Calculations on an F atom (bonded to Si; F-Si 1.58 Å) of intact adsorbed SiF4 on bare m-HfO$_{2}$($\bar{1}$11) surface (adsorbate coverage of 0.76 per nm²) with PBEsol ΔSCF on r2SCAN+rVV10 geometries (remark: not checked against measurements; at best metastable, as a reacted form is lower) yield a F 1s BE shift (reference: F attached to Si in SiF$_{4}$ vapor) of -2.98 eV.

Calculations on an O atom (bonded to 1 In and 2 Ga; 3.96 Å from the defect) at interstitial H (charge -1; as H on metal; nearest metals Ga at 1.7 Å, In at 1.9 Å, In at 2.4 Å, Ga at 2.9 Å and Ga at 3.4 Å) in amorphous oxide of In and Ga in the atomic ratio 1:2 with r²SCAN (remark: not checked against measurements; a learned potential made the glass; usually not the lowest form at this charge; without the cell's charged background, about 0.2 eV higher per unit of positive charge; with the core hole its sign may differ) yield an initial-state O 1s core-level shift (CLS) from the mean O binding energy in the defect-free film of 0.04 eV and an initial-state O 1s core-level binding energy shift relative to the same atom in the defect-free structure of -0.14 eV.

Calculations on the gas-phase protolysis MoCl5 + CH3C(O)OH → Mo(CH3C(O)O)Cl4 + HCl with ωB97X-D3(BJ) yield a r_H–Cl (new bond in product 2) of 1.28 Å and a H–Cl Mayer bond order in the second product (new bond) of 0.99.

With rev-vdW-DF2, we obtain for Al(CH$_{3}$)$_{3}$ on the CH$_{3}$O-modified Al$_{3}$Ta(110) slab (aluminum termination, initial CH$_{3}$O surface density 8.6 per nm²) (lateral cell area: 1.4 nm²) (remark: an adsorbed state may be short-lived; the layer has a lower arrangement that the search missed) a net QTAIM charge on the adsorbate of 0.00 e, a work function change upon adsorption, ΔΦ of 0.18 eV and a wavenumber of the stiffest harmonic adsorbate mode of 3001 cm-1.

Calculations on Fe on Ti's site in Ti5Si3 (P63/mcm) (the lowest of the inequivalent sites) with RPBE on r2SCAN geometries yield a Fe magnetic moment of 1.49 Bohr magnetons.

Calculations on interstitial Br in α-quartz GeO2 (P3121) (in the lowest form on its migration path) with GGA-PBEsol (remark: a rival form or path lies close; not checked against measurements) yield a relaxation volume ΔV$_{rel}$ of the -1 charge state, Fermi energy at the valence band edge of 42.2 Å3 and a charge-state -1 relaxation volume, Fermi level pinned to the conduction band edge of 37.2 Å3.

With rev-vdW-DF2, we obtain for the reaction SiH2I2* → SiH2I* + I* on Si-terminated MnP-type RhSi(011) (axes b < a < c) precovered with 4.4 CH2CHCH2 per nm² (lateral cell area: 1.58 nm²) (remark: this method missed its lab check on clean surfaces' barriers; the layer rearranges into a higher form than its reference, and a lower one may exist; a lower path may have been missed; the saddle is mainly another motion than the bond's breaking) an activation barrier relative to the adsorbed reactant of 1.87 eV, an E$_{a}$,rev (from separately adsorbed products) of 2.26 eV and an E$_{TS}$ relative to the gas-phase reactant of 1.40 eV.

Calculations on the band of the antisymmetric C-H stretch of CH3 bonded to N (the lower in wavenumber of 2 such; 5 modes per cell) at the reacting site after the step Si-H* + Hf(NEtMe)4 → Si-Hf(NEtMe)3* + HNEtMe on H/Si$_{0.5}$Ge$_{0.5}$(100)-(2×1) with two H per dimer (one on each atom) (A$_{cell}$ = 1.2 nm²) with r2SCAN+rVV10 (remark: one random arrangement of the alloy; the product may have lower forms) yield a min. harmonic freq. in the band of 2974 cm-1, a highest harmonic normal-mode frequency within the band of 3019 cm-1, an ω$_{harm}$ for an E-field along the surface normal of 2995 cm-1 and a harmonic vibrational wavenumber for polarisation in the surface plane of 2986 cm-1.

With DD-PBE0 on r2SCAN geometries, we obtain for Co interstitial in a-GeS$_{2}$ (charge state +3, E$_{F}$ at midgap, averaged over the lowest-energy site of each cell) (remark: not checked against measurements; a learned potential made the glass; the guest binds to a flaw of the glass in some cells; charge or spin leaves the guest in some cells; an electronic state is unsure) a solution energy relative to a free Co atom of -0.76 eV.

Calculations on the elementary step HCOOH* → HCO* + OH* over Ir(111) in the presence of 3.9 preadsorbed CO species per nm² (lateral cell area: 1.03 nm²) with harmonic transition-state theory on r2SCAN+rVV10//rev-vdW-DF2 (remark: the same calculation in rev-vdW-DF2 missed its lab check on clean surfaces' barriers) yield a log₁₀ of the forward rate constant k$_{f}$ (s⁻¹) at 200 °C of 8.3, a log₁₀ of the forward rate constant k$_{f}$ (s⁻¹) at 300 °C of 8.9, a log₁₀ of the forward rate constant k$_{f}$ (s⁻¹) at 400 °C of 9.4 and a log10(k$_{rev}$/s⁻¹) at 300 °C, per site at unit coverages of 10.5.

With HSE06 ΔSCF on r2SCAN geometries, we obtain for a C dopant on an O site neighboring a Mg dopant on a Hf site in HfO$_{4}$Zr (No. 7) (polar orthorhombic phase, Hf and Zr in alternate (001) planes, charge -2, on the O site with 2 Hf at 2.04 to 2.14 Å and 1 Zr at 2.17 Å, atom: O with 1 C at 1.53 Å, 1 Mg at 2.03 Å, 1 Zr at 2.10 Å and 1 Hf at 2.73 Å, 1.5 Å from the defect) (remark: such values missed their lab check) an O 1s XPS chemical shift vs. the equivalent site in the defect-free crystal of 0.52 eV and an O 1s core-level binding energy shift relative to the average over O sites in the perfect crystal of 0.28 eV.

With HSE, we obtain for the Ga self-interstitial in GaP (total spin moment of 0 μB in the +1 charge state and 1 μB in the 0 charge state) (remark: one charge is never the lowest (negative U); such energies were too low in their lab check) a vertical photoionization energy for electron emission from charge state 0 of 1.20 eV and a classical (Franck-Condon) emission energy for radiative hole capture at charge 0 of 1.06 eV.

Calculations on a Zn atom (bonded to 5 O; to 4 O without the defect; 2.58 Å from the defect) at interstitial H (charge -1; as a hydroxyl; nearest metals In at 2.4 Å, In at 2.5 Å, Zn at 2.6 Å, Zn at 2.8 Å and In at 3.0 Å) in amorphous oxide of In and Zn in the atomic ratio 1:3 with r²SCAN (remark: not checked against measurements; a learned potential made the glass; it may ionize in a larger cell; metals trap two of the electrons, and in HSE06 such forms are almost never as stable as charge +1; without the cell's charged background, about 0.2 eV higher per unit of positive charge; with the core hole its sign may differ) yield an initial-state Zn 1s core-level shift (CLS) from the mean Zn binding energy in the defect-free film of -0.14 eV and an initial-state Zn 1s core-level binding energy shift relative to the same atom in the defect-free structure of -0.04 eV.

With r²SCAN, we obtain for TiAl3 (I4/mmm) (D022 structure, in shear on (001) along [010], other stresses relaxed) (remark: not checked against measurements) an engineering shear strain at peak shear stress of 22.8 %.

Calculations on a C atom (bonded to 2 H, C and Ga; one of 2 alike) of intact adsorbed GaEt3 on clean β-Si$_{3}$N$_{4}$(0001) surface (adsorbate coverage of 0.67 per nm²) with r2SCAN+rVV10 (remark: the surface is metastable, as it has a lower form; partly dissociated, with a bond stretched by over 18%; at best metastable, as a reacted form is lower) yield a bond distance R(C–H) of 1.09 Å, a C-C bond distance of 1.52 Å, a bond distance R(C–Ga) of 1.95 Å and a z coordinate relative to the highest non-hydrogen atom of the slab without adsorbate of 2.3 Å.

With CCSD(T)//ωB97X-D3(BJ), we obtain for the gas-phase dissociative ionization e⁻ + MoOCl(NEtMe) → MoO(NEtMe)⁺ + Cl + 2 e⁻ (remark: not checked against measurements; some of this molecule's thresholds have a large triples correction; a ground state's spin is unsure) a minimum energy thermochemically required for the reaction at 0 K of 11.57 eV.

Calculations on an O atom (bonded to 1 In, 1 Ga and 1 Zn; 3.58 Å from the defect) at an O vacancy (charge 0; the missing O was bonded to 4 In; nearest metals In at 1.9 Å, In at 2.3 Å, In at 2.6 Å, In at 2.6 Å and In at 2.8 Å) in amorphous In-Ga-Zn oxide (In:Ga:Zn = 3:1:1) with r²SCAN (remark: such values missed their lab check; a learned potential made the glass; it may ionize in a larger cell) yield an electric quadrupole coupling constant C_Q of the O-17 nucleus of 4.59 MHz and a quadrupolar asymmetry parameter η$_{Q}$ of 0.43.

Calculations on In diffusion by exchange with a vacancy in Al$_{3}$Ru$_{2}$ (No. 139) (Al-site substitutional–vacancy pair, vacancy also on the Al site) with RPBE on r2SCAN geometries (remark: not checked against measurements) yield a solute–vacancy binding enthalpy at 0 K (positive when the pair is bound) of 0.23 eV.

With LAK on r2SCAN geometries, we obtain for an O atom (bonded to 3 In and 1 Ga; 3.10 Å from the defect) at an O vacancy (charge 0; the missing O was bonded to 2 In and 2 Ga; nearest metals Ga at 1.5 Å, Ga at 1.7 Å, In at 2.5 Å, In at 2.7 Å and In at 3.6 Å) in amorphous In-Ga oxide (In:Ga = 3:1) (remark: such values missed their lab check; a learned potential made the glass) an electric quadrupole coupling constant C_Q of the O-17 nucleus of -1.05 MHz.

Calculations on anatase TiO$_{2}$:Mg,W (1 Mg and 1 W at Ti sites, 16-formula-unit cell) (lowest-energy configuration found, zero stress, space group Pmm2) with r2SCAN+rVV10 (remark: not checked against measurements) yield a shortest cell length of 3.784 Å, a second-longest lattice constant of 3.788 Å, a largest of the lattice constants a, b and c of 9.555 Å, a volume per f.u. of 34.24 Å3 and a maximum atomic displacement from ideal positions of 0.12 Å.

Calculations on a 6-atom W cluster on bare rutile TiO2(110) (unreacted with the surface) with r2SCAN+rVV10 (remark: this method missed its lab check; depends on the slab's thickness; the flat form isn't level) yield an energy of the non-flat (heaped or upright) geometry referenced to the flat-lying geometry of -2.29 eV.

With r2SCAN molecular dynamics, we obtain for one impact of a neutral 25 eV Ar atom on GaN(0001) with θ(Cl) = 3/4 ML, 1 ML being one per top Ga (incidence angle 0° from the normal, aiming point displaced 0.1 Å from the centre of the widest gap between the outermost atoms, closest approach of the incident line 0.89 Å to Ga 0.1 Å down and 0.96 Å to N 0.7 Å down from the top, substrate temperature 0 K, depths taken below the uppermost host atom, with negative values above it) (remark: one trajectory, not a mean) a distance from the impinging particle to its closest neighbor after 1.2 fs of simulation time of 3.68 Å, a distance from the impinging particle to its closest neighbor after 7.1 fs of simulation time of 3.18 Å, a distance from the impinging particle to its closest neighbor after 13 fs of simulation time of 2.74 Å, a distance from the impinging particle to its closest neighbor after 19.1 fs of simulation time of 2.42 Å, a distance from the impinging particle to its closest neighbor after 25.6 fs of simulation time of 2.29 Å and a distance from the impinging particle to its closest neighbor after 32.5 fs of simulation time of 1.93 Å.

Calculations on a regular Hf-O bond near the interface of HfO2/nitrided SiO2 on Si(001) (1.1 Å into the amorphous SiO2 from interface 2, the first interface of SiO2 with HfO2, total charge 0, reaction: Hf-O + HF → Hf-F + H-O) with r2SCAN+rVV10 (remark: one path at one site in one model; may include a change elsewhere in the stack; the end is hardly a minimum; not checked against measurements) yield a reverse activation energy of 0.00 eV and a reaction energy of 1.67 eV.

With HISS, we obtain for a Ca dopant on a Sn site in rutile O$_{2}$Sn (total spin moment of 1 μB in the -1 charge state and 0 μB in the -2 charge state) (remark: such barriers missed their lab check, and real ones can be far lower) a classical electron capture barrier at charge -1 from the configuration coordinate diagram of 0.11 eV, an electron capture barrier from Marcus theory (initial charge state -1) of 0.13 eV and a Marcus barrier height for hole trapping at the defect with charge -2 of 0.03 eV.